A Cu atom occupying a Ti lattice site in anatase TiO2 (space group I4_1/amd, no. 141) (charge -1, spin 1, about D2d symmetry, nucleus: Ti with 6 O at 1.87 to 1.98 Å, 3.74 Å from the atom with the most spin, mean of 4 alike) was studied in hybrid DFT (HSE06) (remark: hardly checked against measurements for such a metal), where its smallest-magnitude principal value of the ⁴⁷Ti hyperfine tensor equals -1.20 MHz, its principal value of A(⁴⁷Ti) with the second-largest magnitude equals -1.50 MHz, its ⁴⁷Ti principal hyperfine coupling constant (largest in magnitude) equals -2.73 MHz and its core-polarization contribution to the ⁴⁷Ti isotropic hyperfine coupling equals 0.42 MHz.

Within rev-vdW-DF2, the H-transfer step from adsorbed CH3C(C)C(CH)CH3 to the Ru(0001) surface, CH3C(C)C(CH)CH3* → CH3C(C)C(C)CH3* + H* (remark: not checked against measurements) is found to have a ΔE_rxn (species adsorbed separately) of -0.27 eV.